Computed values

formula, space group, system, theory, remark, "near-Fermi-level density of states (DOS, window half-width ≈ 0.4 eV) [states/eV per atom]"
NbTa2HfC4, "Cmmm, orthorhombic", "zirconium replacing tantalum, 25% Zr doping", LDA+SOC, -, 0.308
titanium(IV) sulfide (TiS2), "P-3m1, trigonal", "neutral native sulfur interstitial, 27-atom supercell", GFN1-xTB (tight binding), doubtful: it relaxed to a cell whose proportions differ from the given one's by over 8%, 0.746
hcp Au, P63/mmc, -, DFT-r2SCAN, doubtful, 0.281
Ga4NbHf, "Pmmm, orthorhombic", "tungsten replacing niobium, 1 out of 6", DFT-PBE, -, 0.479
platinum ditelluride (PtTe2), "P-3m1, trigonal", -, DFT-r2SCAN, -, 0.358
Al2WHf3C2, "P3m1, trigonal", "silicon replacing carbon (next to 3 Hf and 3 W), 25% Si doping", DFT-PBEsol, -, 0.408
Zr2HfN3, "I4/mmm, tetragonal", "phosphorus replacing nitrogen (next to 1 Hf and 5 Zr), 1 out of 15", DFT-r2SCAN, -, 0.305
PdIrGe, "P4/nmm, tetragonal", "aluminum replacing germanium, 1 out of 8", optB88-vdW, -, 0.677